Calculated properties

a-Si3N4 with 4.3 NH2/nm² and 4.3 NH/nm², reaction N-H* + HfCp(OMe)3 → N-Hf(OMe)3* + CpH (HfCp(OMe)3 = (cyclopentadienyl)trimethoxohafnium), at a gas pressure of 10 Pa, in a 1.16 nm² simulation cell by transition-state theory on optB88-vdW//r²SCAN+rVV10 (remark: r2SCAN+rVV10 missed its lab check on sticking probabilities; its edge-sharing tetrahedra may be unusually reactive; one patch of a glass that a learned potential made; the slab has a lower form; with estimated vibrations) => log10 of the net rate per site in s⁻¹, ignoring competing reactions (150 °C) -3.4, log10 of the net rate per site in s⁻¹, ignoring competing reactions (250 °C) -3.8, log10 of the net rate per site in s⁻¹, ignoring competing reactions (350 °C) -4.1, log10 of the net rate per site in s⁻¹, ignoring competing reactions (450 °C) -4.2
amorphous TiO2 film surface with an areal OH density of 4.1/nm², reaction [C6H6N]* + MoCl5 → Cl* + [C6H6N]MoCl4 at a full inhibitor layer of aniline (bound by aniline + OH* → C6H6N* + H2O; 2.7 per nm²), at a gas pressure of 10 Pa, in a 1.46 nm² simulation cell by transition-state theory on HSE06-D3(BJ)//r²SCAN+rVV10 (remark: not checked against measurements; from a constrained structure, not a true saddle; in the adsorbed product the ligand only bridges to the surface; its electronic state is in doubt; one patch of a glass that a learned potential made; the products lie above the transition state; with estimated vibrations) => log10 of the net rate per site in s⁻¹, ignoring competing reactions (250 °C) 4.1, log10 of the net rate per site in s⁻¹, ignoring competing reactions (400 °C) 4.1, log10 of the net rate per site in s⁻¹, ignoring competing reactions (550 °C) 4.0
Cu2O(100) with a bridging OH density of 5.6 nm⁻², as a model of the native oxide on Cu, reaction [C4H9S]* + HfCl4 → Cl* + [C4H9S]HfCl3 at a full inhibitor layer of butanethiol (bound by BuSH + OH* → C4H9S* + H2O; 5.6 per nm²), less one molecule per cell,, at a gas pressure of 10 Pa, in a 1.43 nm² simulation cell by transition-state theory on HSE06-D3(BJ)//r²SCAN+rVV10 (remark: not checked against measurements; from a constrained structure, not a true saddle; the true top may be higher; with estimated vibrations) => log10 of the net rate per site in s⁻¹, ignoring competing reactions (150 °C) -20.3, log10 of the net rate per site in s⁻¹, ignoring competing reactions (250 °C) -16.5, log10 of the net rate per site in s⁻¹, ignoring competing reactions (350 °C) -13.9
methylated amorphous SiO2 (a model of SiOCH), with 2.8 Si-CH3 and 1.4 OH per nm², reaction O-H* + HfCl4 → O-HfCl3* + HCl at a full inhibitor layer of (dimethylamino)trimethylsilane (bound by SiMe3(NMe2) + H* → SiC3H9* + C2H7N; 0.7 per nm²), 1.45 nm² cell, gas at 10 Pa by transition-state theory on ωB97M-V//r²SCAN+rVV10 (remark: not checked against measurements; one patch of a glass that a learned potential made; the slab may have a lower form; with estimated vibrations) => log10 of the net rate per site in s⁻¹, ignoring competing reactions (150 °C) -2.2, log10 of the net rate per site in s⁻¹, ignoring competing reactions (250 °C) -1.8, log10 of the net rate per site in s⁻¹, ignoring competing reactions (350 °C) -1.5
bare tungsten(110), reaction Ru(EtCp)2 → C14H17Ru* + H* (by C-H scission; Ru(EtCp)2 = bis(ethylcyclopentadienyl)ruthenium) at a full inhibitor layer of pyridine (bound by pyridine → C5H4N* + ½ H2; 4.7 per nm²), at a gas pressure of 10 Pa, in a 1.48 nm² simulation cell by transition-state theory on rev-vdW-DF2//r²SCAN+rVV10 (remark: not checked against measurements; assumes that the H is carried off; the inhibitors move aside, over an unknown barrier; with estimated vibrations) => log10 of the net rate per site in s⁻¹, ignoring competing reactions (150 °C) -17.7, log10 of the net rate per site in s⁻¹, ignoring competing reactions (250 °C) -14.6, log10 of the net rate per site in s⁻¹, ignoring competing reactions (350 °C) -12.5
bare TiC(100), reaction HfCl4 → HfCl3* + Cl* at a full inhibitor layer of butanethiol (bound by BuSH → C4H9S* + H*; 2.5 per nm²), less one molecule per cell,, 1.21 nm² cell, gas at 10 Pa by transition-state theory on rev-vdW-DF2//r²SCAN+rVV10 (remark: not checked against measurements; the product can fall back, so it assumes a further step that takes 1 s; with estimated vibrations) => log10 of the net rate per site in s⁻¹, ignoring competing reactions (150 °C) -12.8, log10 of the net rate per site in s⁻¹, ignoring competing reactions (250 °C) -10.2, log10 of the net rate per site in s⁻¹, ignoring competing reactions (350 °C) -8.4
bare ruthenium(0001), reaction HfCp(NMe2)3 → Hf(C5H5)(NMe2)2* + NMe2* (HfCp(NMe2)3 = (cyclopentadienyl)tris(dimethylamido)hafnium) at a full inhibitor layer of butanal (bound by butanal → C4H7O* + ½ H2; 3.8 per nm²), less one molecule per cell,, at a gas pressure of 10 Pa, in a 1.57 nm² simulation cell by transition-state theory on r²SCAN+rVV10 (remark: not checked against measurements; from a constrained structure, not a true saddle; the inhibitors move aside, over an unknown barrier; the product can fall back, so it assumes a further step that takes 1 s; the top may be a constrained point on the way into the layer; with estimated vibrations) => log10 of the net rate per site in s⁻¹, ignoring competing reactions (150 °C) -9.1, log10 of the net rate per site in s⁻¹, ignoring competing reactions (250 °C) -9.7, log10 of the net rate per site in s⁻¹, ignoring competing reactions (350 °C) -11.4
amorphous Al2O3 with 7.2 OH per nm², reaction SiPh(OMe)3 → SiPh(OMe)2* + OMe* (SiPh(OMe)3 = trimethoxy(phenyl)silane), 2.22 nm² cell, gas at 10 Pa by transition-state theory on HSE06-D3(BJ)//r²SCAN+rVV10 (remark: r2SCAN+rVV10 missed its lab check on sticking probabilities; a product has no bond to the surface, and might desorb; one patch of a glass that a learned potential made; the product can fall back, so it assumes a further step that takes 1 s; the slab has a lower form; with estimated vibrations) => log10 of the net rate per site in s⁻¹, ignoring competing reactions (150 °C) -5.6, log10 of the net rate per site in s⁻¹, ignoring competing reactions (250 °C) -6.1, log10 of the net rate per site in s⁻¹, ignoring competing reactions (350 °C) -7.8, log10 of the net rate per site in s⁻¹, ignoring competing reactions (450 °C) -9.0
hydroxylated monoclinic HfO2(-111), with 2.3 terminal OH and 2.3 bridging OH per nm², reaction HfCl4 → HfCl3* + Cl*, 1.31 nm² cell, gas at 10 Pa by transition-state theory on r²SCAN+rVV10 (remark: this method missed its lab check on sticking probabilities; a higher saddle may lie on the way; other bonds change too; the product can fall back, so it assumes a further step that takes 1 s) => log10 of the net rate per site in s⁻¹, ignoring competing reactions (150 °C) -1.4, log10 of the net rate per site in s⁻¹, ignoring competing reactions (250 °C) -1.2, log10 of the net rate per site in s⁻¹, ignoring competing reactions (350 °C) -1.1, log10 of the net rate per site in s⁻¹, ignoring competing reactions (450 °C) -1.0
bare molybdenum(110), reaction [C4H9O3P]H* + MoO2Cl2 → [C4H9O3P]MoO2Cl* + HCl at a full inhibitor layer of butylphosphonic acid (bound by BuPO3H2 → PC4H10O3* + ½ H2; 5.9 per nm²), less one molecule per cell,, at a gas pressure of 10 Pa, in a 1.54 nm² simulation cell by transition-state theory on rev-vdW-DF2//r²SCAN+rVV10 (remark: not checked against measurements; from a constrained structure, not a true saddle; the adsorbed precursor is ionized, so this holds only at about one per cell; the reference layer relaxed to a lower form; with estimated vibrations) => log10 of the net rate per site in s⁻¹, ignoring competing reactions (250 °C) -15.7, log10 of the net rate per site in s⁻¹, ignoring competing reactions (400 °C) -12.5, log10 of the net rate per site in s⁻¹, ignoring competing reactions (550 °C) -10.4
bare Si0.5Ge0.5(100), with buckled dimers (p(2×2)), reaction AsH3 → AsH2* + H*, 1.22 nm² cell, gas at 10 Pa by transition-state theory on r²SCAN+rVV10 (remark: this method missed its lab check on sticking probabilities; a by-product's leaving isn't counted; a lower path may exist; one random arrangement of the alloy; the product can fall back, so it assumes a further step that takes 1 s) => log10 of the net rate per site in s⁻¹, ignoring competing reactions (150 °C) 4.5, log10 of the net rate per site in s⁻¹, ignoring competing reactions (250 °C) 4.4, log10 of the net rate per site in s⁻¹, ignoring competing reactions (350 °C) 2.6, log10 of the net rate per site in s⁻¹, ignoring competing reactions (450 °C) 0.7
clean TiN(100) surface, reaction Ru(EtCp)2 → C14H17Ru* + H* (by C-H scission, on the surface's metal atoms; Ru(EtCp)2 = bis(ethylcyclopentadienyl)ruthenium) at a full inhibitor layer of bis(dimethylamino)dimethylsilane (bound by SiMe2(NMe2)2 → SiC4H12N* + C2H6N*; 1.1 per nm²), less one molecule per cell,, at a gas pressure of 10 Pa, in a 1.78 nm² simulation cell by transition-state theory on optB88-vdW//r²SCAN+rVV10 (remark: not checked against measurements; assumes that the H is carried off; from a constrained structure, not a true saddle; with estimated vibrations) => log10 of the net rate per site in s⁻¹, ignoring competing reactions (150 °C) -1.4, log10 of the net rate per site in s⁻¹, ignoring competing reactions (250 °C) -1.3, log10 of the net rate per site in s⁻¹, ignoring competing reactions (350 °C) -1.2
Si(110) surface with each topmost Si atom capped by one hydrogen atom, reaction Si-H* + SiH3Cl → Si-SiH3* + HCl, at a gas pressure of 10 Pa, in a 1.25 nm² simulation cell by transition-state theory on optB88-vdW//r²SCAN+rVV10 (remark: r2SCAN+rVV10 missed its lab check on sticking probabilities; with estimated vibrations) => log10 of the net rate per site in s⁻¹, ignoring competing reactions (150 °C) -22.7, log10 of the net rate per site in s⁻¹, ignoring competing reactions (250 °C) -18.2, log10 of the net rate per site in s⁻¹, ignoring competing reactions (350 °C) -15.1, log10 of the net rate per site in s⁻¹, ignoring competing reactions (450 °C) -12.9
W native oxide, modeled as a-WO3 with 4.1 OH/nm², reaction O-H* + Ru(EtCp)(NC4H4) → O-Ru(NC4H4)* + EtCpH (Ru(EtCp)(NC4H4) = (ethylcyclopentadienyl)(pyrrolyl)ruthenium), at a gas pressure of 10 Pa, in a 1.46 nm² simulation cell by transition-state theory on HSE06-D3(BJ)//r²SCAN+rVV10 (remark: r2SCAN+rVV10 missed its lab check on sticking probabilities; a lower path may exist; one patch of a glass that a learned potential made; with estimated vibrations) => log10 of the net rate per site in s⁻¹, ignoring competing reactions (150 °C) -13.4, log10 of the net rate per site in s⁻¹, ignoring competing reactions (250 °C) -8.2, log10 of the net rate per site in s⁻¹, ignoring competing reactions (350 °C) -6.4, log10 of the net rate per site in s⁻¹, ignoring competing reactions (450 °C) -5.2
bare platinum(111), reaction Hf(NMe2)4 → C8H23HfN4* + H* (by C-H scission; Hf(NMe2)4 = tetrakis(dimethylamido)hafnium) at a full inhibitor layer of butanethiol (bound by BuSH → C4H9S* + ½ H2; 5.4 per nm²), less one molecule per cell,, at a gas pressure of 10 Pa, in a 1.67 nm² simulation cell by transition-state theory on rev-vdW-DF2//r²SCAN+rVV10 (remark: not checked against measurements; a product has no bond to the surface, and might desorb; an unconfirmed saddle; assumes that the H is carried off; with estimated vibrations) => log10 of the net rate per site in s⁻¹, ignoring competing reactions (150 °C) -20.6, log10 of the net rate per site in s⁻¹, ignoring competing reactions (250 °C) -17.9, log10 of the net rate per site in s⁻¹, ignoring competing reactions (350 °C) -15.9
amorphous MoO3 with 4.1 OH per nm² (a model of molybdenum's native oxide), carrying the product of O-H* + MoO2Cl2 → O-MoO2Cl* + HCl, reaction MoO2Cl* + H2 → MoHOCl(OH)*, at a gas pressure of 10 Pa, in a 1.46 nm² simulation cell by transition-state theory on optB88-vdW//r²SCAN+rVV10 (remark: not checked against measurements; one patch of a glass that a learned potential made; the precursor's own reaction is doubtful; the product can fall back, so it assumes a further step that takes 1 s) => log10 of the net rate per site in s⁻¹, ignoring competing reactions (150 °C) -15.9, log10 of the net rate per site in s⁻¹, ignoring competing reactions (250 °C) -14.3, log10 of the net rate per site in s⁻¹, ignoring competing reactions (350 °C) -13.7, log10 of the net rate per site in s⁻¹, ignoring competing reactions (450 °C) -13.2
hydroxylated m-ZrO2(-111) with 4.5 bridging OH/nm², reaction O-H* + Ru(EtCp)2 → O-Ru(EtCp)* + EtCpH (Ru(EtCp)2 = bis(ethylcyclopentadienyl)ruthenium) at a full inhibitor layer of aniline (bound by aniline + OH* → C6H6N* + H2O; 2.3 per nm²), less one molecule per cell,, at a gas pressure of 10 Pa, in a 1.33 nm² simulation cell by transition-state theory on optB88-vdW//r²SCAN+rVV10 (remark: not checked against measurements; an unconfirmed saddle; the separated products may be too high; with estimated vibrations) => log10 of the net rate per site in s⁻¹, ignoring competing reactions (150 °C) -14.0, log10 of the net rate per site in s⁻¹, ignoring competing reactions (250 °C) -10.1, log10 of the net rate per site in s⁻¹, ignoring competing reactions (350 °C) -8.7